+2 charge state of the peroxide created when holes self-trap in amorphous 3:2:1 In-Ga-Zn oxide, on atoms within a few Å of an O site at the top of the valence band, originally bonded to In at 2.01 Å, In at 2.04 Å, In at 2.11 Å by HSE (remark: a learned potential made the glass; not checked against measurements, and a related check on crystals missed; a single hole may be bound too weakly; one site in one model) => effective correlation energy U -0.52 eV
the aqueous cleavage of the Si-O bond of SiF3-OB(OH)2 (a cluster model of borosilicate glass) by water, 3 further explicit waters, in pure water, associative path by PBE0-D3(BJ)/SMD//B3LYP-D4 (remark: this method missed its lab check) => ΔG of the product complex vs. separated reactants (25 °C) -1.9 kJ/mol
a free-standing (100) film of 8 cation layers cut from anatase (I41/amd) TiO2, 2×1 cell, with 4 × (O replaced by NH) on each face per 72 Å² cell by r2SCAN+rVV10 (remark: not checked against measurements; these methods wrongly put other TiO2 phases below rutile) => energy relative to the bulk rutile (P42/mnm) phase and free NH3 and H2O at 0 K 498.9 meV per cation, E_rel of the parent bulk (ref. bulk rutile, P42/mnm) -4.3 meV per cation
amorphous SiO2 (densified), one Ar atom, at one cell's lowest site, centred 2.76 Å from the nearest atom of the undisturbed glass, closest contact Ar to O 2.88 Å by PBE0-D3(BJ) on r2SCAN+rVV10 geometries (remark: not checked against measurements; the glass is a bond-switching model) => solution energy (relative to the free gas, negative if bound) 0.13 eV
a-InGaZnO4 (6.9 OH/nm²), C atom (in C6H15O3Si; bonded to 2 H, O and C; C-O 1.44 Å, C-C 1.51 Å; one of 2 alike) of the adsorbed product of the step O-H* + Si(OEt)4 → O-Si(OEt)3* + EtOH, coverage 0.86 per nm² by PBEsol ΔSCF on r2SCAN+rVV10 geometries (remark: its lab check passed, but had no case like this; one small patch, and a learned potential made the glass; the surface is metastable, as it has a lower form; the product may have lower forms) => EB(C 1s) (adsorbate-free surface E_vac = 0, calibrated to one experimental line) 291.44 eV
Si-I, N_i–O_i center, in its lowest form at each charge by HSE => ΔV_rel (q = -1, EF = EV) 11.9 Å3, relaxation volume of the defect with charge -1, electron chemical potential at the CBM 14.7 Å3, minimum dE_f/dε over defect orientations for biaxial tensile strain in the (001) plane, q = -1, EF at the VBM -183 meV/%, largest (most positive) strain derivative of the formation energy among defect orientations, (001) biaxial tension, charge state -1, Fermi level at the valence band maximum 91 meV/%, dE_f/dε for uniaxial stress ∥ [110] (ε > 0 in tension, q = -1, EF = E_VBM, min. over orientations) -146 meV/%, maximum strain derivative of the defect formation energy over orientations, uniaxial tension along [110], charge state -1, Fermi level at the VBM 66 meV/%
wurtzite AlN (space group P6_3mc), Ge_Al, charge 0, spin 1/2, about Cs symmetry, nucleus: N with 3 Al at 1.86 to 1.90 Å and 1 Ge at 1.99 Å, 1.99 Å from the atom with the most spin, mean of 2 alike by HSE (remark: this charge is never the stable one) => a_iso(¹⁴N) 80.4 MHz, axial part b of the ¹⁴N hyperfine interaction (A∥ = a_iso + 2b) 6.71 MHz, CQ(¹⁴N) 1.43 MHz, nuclear quadrupole coupling asymmetry η 0.16, net unpaired spin inside the atomic Voronoi polyhedron 0.153 electrons, s-orbital spin population in the atom's PAW sphere 0.026 electrons
Al substituting for Si at the (011) twin boundary in C54 TiSi2, 0.88 solute atoms per nm², with a the shortest axis and c the longest by GGA-PBEsol (remark: not checked against measurements; the solute's site lies off the boundary plane) => lowest segregation energy relative to the same kind of site in bulk TiSi2 (negative if bound) 0.00 eV
monoclinic HfO2 (P21/c), clamped to the polar phase's (111) plane at +2% biaxial strain, in its own lowest orientation by GGA-PBEsol (remark: not checked against measurements) => mean static dielectric constant at fixed strain 19.3, zero-frequency out-of-plane permittivity, strain-clamped, with long axis roughly 55° and twofold axis roughly 55° from the film normal and the normal in the obtuse monoclinic angle 20.1, average ion-clamped dielectric constant ε∞ 5.11, minimum principal static dielectric constant (clamped, constant strain) 15.8, intermediate principal low-frequency dielectric constant at constant strain, ionic plus electronic 20.6, highest principal static relative permittivity at constant strain 21.5
vacuum-separated Hf0.5Zr0.5O2 (011) slab containing 4 cation planes and constructed from the non-centrosymmetric orthorhombic structure (space group Pca2_1), polar axis c, Hf and Zr in alternate planes, bare by r2SCAN+rVV10 (remark: not checked against measurements; it may have no barrier to the lower form; only metastable; the k-mesh can miss a band edge) => ionization energy (IE) of the surface toward which the polarization points 5.82 eV, ionization energy (IE) at the face with negative polarization charge 6.32 eV, electron affinity E_vac − EC on the side with positive bound polarization charge 1.78 eV, E_vac − E_CBM at the negative polar face 2.28 eV, theoretical bandgap energy (counting any surface states) 4.04 eV
CH2CHCHC* dissociation to CHCHCHC* + H* on the NiAl(110) surface exposing both Al and Ni by RPBE//rev-vdW-DF2 => activation energy from the adsorbed reactant 0.87 eV
Fd-3m Si_(1−x)Sn_x with x = 0.781% (3.9×10²⁰ substitutional Sn atoms per cm³), periodic array of neutral dopants, at the undoped r2SCAN lattice, no spin-orbit coupling by r²SCAN (remark: not checked against measurements) => theoretical Eg (undoped host) 0.779 eV, theoretical bandgap from the top of the filled bands to the bottom of the empty bands in the doped cell, on the sampled k-mesh 0.759 eV
reaction Cu(hfac)(vtms)(g) + 3 Al(C2H5)3(g) → CuAl2(s) + Al(C2H5)2(hfac)(g) + vtms(g) + 7 C2H4(g) + 7/2 H2(g), hfac: hexafluoroacetylacetonate, vtms: vinyltrimethylsilane, SiC5H12 by optB88-vdW//rev-vdW-DF2 (remark: this method missed its lab check, putting depositions too far uphill) => ZPE-uncorrected reaction energy (electronic energies only) 3.83 eV, Gibbs free energy of reaction at 200 °C and 1 bar partial pressure of each gas -2.35 eV, Gibbs free energy of reaction at 300 °C and 1 bar partial pressure of each gas -3.44 eV, Gibbs free energy of reaction at 400 °C and 1 bar partial pressure of each gas -4.51 eV
zinc-blende GaAs (space group F-43m), vacancy of As next to a vacancy of Ga, charge -1, spin 1/2, about Cs symmetry, nucleus: Ga with 3 As at 2.47 Å, with the most spin by HSE (remark: this charge is never the stable one; the isotropic part lacks core polarization) => isotropic hf interaction constant a of ⁶⁹Ga 1133 MHz, axial hyperfine coupling constant b of ⁶⁹Ga (with A∥ = a + 2b) 75.8 MHz
the reaction Mo(acac)* + O* → Mo(CH3C(O)CC(CH3)O)* + OH* on Mo(110), acac: acetylacetonate by r2SCAN+rVV10//rev-vdW-DF2 (remark: the same calculation in rev-vdW-DF2 missed its lab check; the barrier may be far too high, as the path may not begin at the reactant's lowest pose) => activation energy relative to the separately adsorbed reactants 1.76 eV
perovskite (SrTiO3)_4 containing 1 substitutional Ba at Sr positions, (111) film at -2% biaxial strain, space group Pm by r2SCAN+rVV10 (remark: not checked against measurements; for one orientation of the dopants) => CN_eff(Sr) 11.9, Δr_max(Sr) from the ideal site 0.04 Å, average bond length dav of Ti 1.941 Å, length of the shortest bond to any titanium atom 1.901 Å, CN_eff(Ti) 6, Δr_max(Ti) from the ideal site 0.05 Å
Rh/Rh(111), single adatom at a B-type step with alternating Rh and Ru edge atoms by transition-state theory on r2SCAN+rVV10 with PBEsol's prefactor (remark: this method missed its lab check on barriers; the slab's magnetism may be an artefact; the added element's arrangement is assumed; the prefactor is assumed, and may be tenfold off) => frequency per pathway of exchange descent at the step edge at 25 °C 9.1e+09 s⁻¹, frequency per pathway of exchange descent at the step edge at 100 °C 2.8e+10 s⁻¹, frequency per pathway of exchange descent at the step edge at 250 °C 9.9e+10 s⁻¹
Si(100)-(2×1), with one H on each dimer atom versus amorphous SiO2 with 4.1 OH per nm², initial uptake of (2,4-dimethylpentadienyl)(ethylcyclopentadienyl)ruthenium with no inhibitor, precursor at 10 Pa by transition-state theory on optB88-vdW//r2SCAN+rVV10 (no better than guessing on published processes) (remark: r2SCAN+rVV10 missed its lab check on sticking probabilities; first steps on ideal surfaces, not a film's selectivity; one patch of a glass that a learned potential made; the slab has a lower form; this approach missed its lab check on selectivity; uptake on SiO2 is rough) => log10 of the uptake rate on hydrogen-terminated silicon relative to SiO2 at 250 °C -6.8, log10 of the uptake rate on hydrogen-terminated silicon relative to SiO2 at 350 °C -6.6
β-phase Si3N4(0001) covered by 6.0 OH and 6.0 NH per nm², reaction Mo(MeCp)(CO)2(NO) → Mo(MeCp)(CO)(NO)* + CO (Mo(MeCp)(CO)2(NO) = dicarbonyl(methylcyclopentadienyl)(nitrosyl)molybdenum), 1.50 nm² cell by r2SCAN+rVV10 (remark: not checked against measurements; the slab has a lower form) => reaction energy to the adsorbed products, relative to the separated reactants 0.68 eV, ΔE, separated reactants → separated products 0.79 eV, gaseous product desorption energy 0.11 eV
amorphous In-Ga-Zn oxide (In:Ga:Zn = 2:1:1), O atom (bonded to 3 In and 1 Ga; 3.33 Å from the defect) at an O vacancy holding two H (charge 0; as two H on metals; the missing O was bonded to 3 In and 1 Zn; nearest metals In at 2.0 Å, In at 2.2 Å, In at 2.3 Å, Zn at 3.1 Å and Ga at 3.6 Å) by r²SCAN (remark: such values missed their lab check; a learned potential made the glass) => ¹⁷O QCC (C_Q) -2.62 MHz, asymmetry parameter of the nuclear quadrupole interaction 0.49
reaction CH* → C* + H* on Ni/Si-terminated NiSi(010) (axes b < a < c) by rev-vdW-DF2 (remark: not checked against measurements) => ΔE of reaction with adsorbates at infinite separation 0.46 eV
non-crystalline In–Ga–Zn oxide with [In]:[Ga]:[Zn] = 2:2:1, 28 Ga atoms, defect-free, quenched sample 7 by HSE06 on r2SCAN geometries (remark: such values missed their lab check; a learned potential made the glass) => avg. ⁷¹Ga QCC magnitude (C_Q, all sites) 16.7 MHz, average absolute nuclear quadrupole coupling constant (C_Q) of ⁷¹Ga for the 18 sites with 4-fold oxygen coordination 17.9 MHz, average absolute nuclear quadrupole coupling constant (C_Q) of ⁷¹Ga for the 9 sites with 5-fold oxygen coordination 15.7 MHz
a-WO3 (4.1 OH/nm², model of W native oxide) vs. a-HfO2 (6.7 OH/nm²), initial uptake of tetrakis(dimethylamido)hafnium after the inhibitor bis(dimethylamino)dimethylsilane (100 Pa; a full layer wherever it stays), precursor at 10 Pa by transition-state theory on r2SCAN+rVV10 (no better than guessing on published processes) (remark: this method missed its lab check on sticking probabilities; first steps on ideal surfaces, not a film's selectivity; one patch of a glass that a learned potential made; the limits are for a further step that takes 1 s or no time; this approach missed its lab check on selectivity; uptake on HfO2 is rough; uptake on oxidised W is rough) => lower end of the estimated range of log10 of the oxidised W versus HfO2 uptake-rate ratio at 150 °C -8.4, lower end of the estimated range of log10 of the oxidised W versus HfO2 uptake-rate ratio at 250 °C -6.5, lower end of the estimated range of log10 of the oxidised W versus HfO2 uptake-rate ratio at 350 °C -5.1, log10 of the oxidized-W/HfO2 uptake rate ratio, upper limit, at 150 °C -3.2, log10 of the oxidized-W/HfO2 uptake rate ratio, upper limit, at 250 °C -2.2, log10 of the oxidized-W/HfO2 uptake rate ratio, upper limit, at 350 °C -1.5
gaseous LaCl2Br⁺, doublet, cation of: bromodichlorolanthanum by ωB97X-D3(BJ) => La partial atomic charge (Hirshfeld) 1.17 e, min. signed Hirshfeld charge on one Cl atom -0.20 e, maximum Hirshfeld atomic charge q_max(Cl) -0.07 e, Br partial atomic charge (Hirshfeld) 0.10 e, La Hirshfeld spin population 0.01, lowest integrated spin density on a single Cl atom (Hirshfeld partitioning) 0.00
the gas-phase dissociative ionization e⁻ + InH(NEt2) → In(NEt2) + H⁺ + 2 e⁻ by CCSD(T)//ωB97X-D3(BJ) (remark: not checked against measurements) => thermochemical reaction threshold ΔE(0 K) 14.59 eV
the gas-phase dissociative electron attachment e⁻ + HfCl3(OMe) → HfCl3⁻ + OCH3 by B2GP-PLYP-D3(BJ)//ωB97X-D3(BJ) (remark: not checked against measurements) => thermochemical reaction threshold ΔE(0 K) 4.15 eV
MoOCl3⁻ + Cl dissociation channel of isolated MoOCl4⁻ by ωB97M-V//ωB97X-D3(BJ) (remark: not checked against measurements; unsure, as CCSD(T) disagrees) => dissociation energy at 0 K 3.23 eV
neutral S atom interacting with a neutral Te atom in vacuum, lowest electronic state found, relative to the separate atoms by scalar-relativistic PBE0 (remark: not checked against measurements) => interaction energy at a separation of 0.25 Å 8730.4 eV, interaction energy at a separation of 0.3 Å 5831.1 eV, interaction energy at a separation of 0.35 Å 3983.4 eV, interaction energy at a separation of 0.45 Å 2028.6 eV, interaction energy at a separation of 0.5 Å 1516.3 eV, interaction energy at a separation of 0.6 Å 902.8 eV
monolayer MoS2 with an adsorbed Ta_4 cluster, lowest form found, unreacted with the surface by r2SCAN+rVV10 (remark: this method missed its lab check; rests on an intact structure that is metastable against reacting with the surface) => energy per atom to break the cluster up completely into isolated adatoms on the surface 2.33 eV, energy cost of splitting off one atom as an isolated adatom 3.22 eV, E/atom above the bulk metal 2.89 eV, average energy per atom needed to remove all atoms of the cluster from the surface to vacuum as free atoms 5.42 eV
Co(0001) with an adatom, reaction Co(PF3)2* + PF3(g) → Co(PF3)3* at the added Co atom (originally bonded to 3 Co), 1.31 nm² cell by r2SCAN+rVV10 (remark: not checked against measurements; a state may be metastable) => reaction energy for uptake of the ligand -1.95 eV
aqueous deprotonation C4H3O4⁻ → C4H2O4²⁻ + H⁺, ligand, in any protonation state: maleate by PBE0-D3(BJ)/SMD//B3LYP-D4 with 12 explicit outer waters (remark: the method's mean absolute error on like measurements is 1.6 log units) => acid dissociation exponent at 25 °C 4.1
gas-phase dissociation Mg(OH)(OtBu)⁻ → Mg(OtBu) + OH⁻ by ωB97M-V//ωB97X-D3(BJ) (remark: not checked against measurements) => dissociation energy at 0 K 3.27 eV